First-principles data

## SnPd₂Ca, slab model of the (001) surface, around 11 Å in thickness, indices relative to the ordered structure's axes, outermost Ca exchanged for Mg
DFT (PBEsol) results
average nearest-neighbor distance: 2.702 angstrom
thickness between the outermost atoms: 7.875 angstrom
shortest interatomic distance between a substituted site and the remainder of the film: 2.602 angstrom

## monoclinic Ga₂AgPd₈ (C2/m, No. 12)
r²SCAN-L results
remark: doubtful: it includes the strain energy of another functional's geometry
formation energy: -0.34 eV per atom

## ZrTiSn (P-62m)
r2SCAN meta-GGA results
cell parameter a: 7.474 angstrom
c-axis lattice parameter: 3.884 angstrom
mass density: 6.834 g/cm3
average nearest-neighbor distance: 2.835 angstrom
average distance from Zr to its 11 nearest neighbors: 3.138 angstrom

## scheelite lutetium orthoniobate (001) (I4₁/a, No. 88), thickness t = 8.1 Å
HISS results
IP: 9.14 eV

## tetragonal Rh₂SmB₂C (100) (I4/mmm, No. 139), thickness t = 3.8 Å
DFT (PBEsol) results
N(E) within ~0.2 eV of EF: 1.880 states/eV per atom
spin polarization near EF: 75.71 %
maximum local spin moment: 5.354 Bohr magnetons

## trigonal InPd₆YGd (P3m1, No. 156)
HSE06 hybrid DFT results
magnetization M: 0.80 μB/atom

## rhombohedral Al₂In₃N₂P₃ (112̄0) (R3m, No. 160), thickness t = 5.7 Å
r2SCAN meta-GGA results
γ_surf: 0.95 J/m2

## ZrCo4P2 (P42/mnm), (001) surface, 8.7 Å film
HSE06 hybrid DFT results
calculated Eg: 0.00 eV

## hexagonal Ga₃RuCa₂ (P6₃/mmc, No. 194)
MS-B86bl results
N(E) within ~0.4 eV of EF: 0.540 states/eV per atom

## monoclinic Zn₃MgS₂Se₂ (Pm, No. 6)
SevenNet-0 (machine-learned potential) results
isotropic shear modulus μ (Hill approximation): 22.56 GPa
Young's modulus (Voigt–Reuss–Hill average): 59.95 GPa
ν_VRH: 0.329
polycrystalline P-wave velocity: 4.673 km s⁻¹
shear sound speed (polycrystalline): 2.360 km s⁻¹
Debye characteristic temperature from elastic data: 278.3 K

## orthorhombic Cu₄YLaSi₄ (Cmmm, No. 65)
DFT (PBEsol) results
bulk modulus B0: 124 GPa

## monoclinic Sn₅Si₄Ge (Cm, No. 8)
GFN1-xTB (tight binding) results
mean atomic volume: 27.2 Å3/atom